Simulation summary

According to PBEsol ΔSCF on r²SCAN+rVV10 geometries, a surface O atom (bonded to 3 Al; accepting an H bond from O; 2.9 Å below the adsorbate-free surface's top heavy atom) beside intact adsorbed GeCl4 on amorphous Al₂O₃ surface with OH at an areal density of 7.2 nm⁻² (surface coverage 0.90 nm⁻²) (remark: its lab check passed, but had no case like this; one small patch, and a learned potential made the glass; the surface is metastable, as it has a lower form; a bond of the surface opens) has a core-level O 1s binding energy (from the vacuum level of the adsorbate-free surface, calibrated to one measured line) of 536.11 eV and a core-level O 1s binding-energy shift (relative to the substrate's own line) of 0.07 eV.